First-principles data

Q: What does PBEsol on HSE06 geometries give for an Os substitutional on Al (Os_Al) in Al1 N1 (charge -1, spin 1, about C3v symmetry, nucleus: N with 4 Al at 1.86 to 1.90 Å, 4.79 Å from the atom with the most spin, mean of 6 alike)?
A: The isotropic part of the nitrogen-14 hyperfine tensor is 1.76 MHz, the axial part b of the ¹⁴N hyperfine interaction (A∥ = a_iso + 2b) is 0.25 MHz, the ¹⁴N NQCC is -0.38 MHz and the atomic spin population (Voronoi partitioning) is 0.009 electrons.

Q: What does DD-PBE0 on HSE06 geometries give for a C–N defect pair (C_N–N_O) in sinoite (Si₂N₂O) (charge -1, spin 1/2, about C1 symmetry, nucleus: N with 2 Si at 1.62 Å, part of the defect, 2.76 Å from the atom with the most spin)?
A: The isotropic part of the nitrogen-14 hyperfine tensor is 27.6 MHz, the axial part b of the ¹⁴N hyperfine interaction (A∥ = a_iso + 2b) is 3.86 MHz, the ¹⁴N NQCC is 0.87 MHz and the atomic spin population (Voronoi partitioning) is 0.079 electrons.

Task: estimate the r2SCAN on HSE06 geometries result for a N–S defect pair (N_Si–S_Si) in Si (charge 0, spin 1/2, about C3v symmetry, nucleus: N with 3 Si at 1.83 Å, part of the defect, 4.48 Å from the atom with the most spin) (remark: the cell is far too small for this state; sensitive to the k-mesh; in a test radical the isotropic part was over 25% off the all-electron value).
Answer: isotropic part of the nitrogen-14 hyperfine tensor 23.2 MHz and axial part b of the ¹⁴N hyperfine interaction (A∥ = a_iso + 2b) 0.41 MHz

Task: estimate the DD-PBE0 on HSE06 geometries result for a Tc substitutional on Si (Tc_Si) in beta-Si₃N₄ (charge 0, spin 1/2, about Cs symmetry, nucleus: N with 2 Si at 1.71 Å and 1 Tc at 2.02 Å, 2.02 Å from the atom with the most spin).
Answer: isotropic part of the nitrogen-14 hyperfine tensor -5.36 MHz, axial part b of the ¹⁴N hyperfine interaction (A∥ = a_iso + 2b) 0.86 MHz, ¹⁴N NQCC -2.44 MHz and atomic spin population (Voronoi partitioning) 0.023 electrons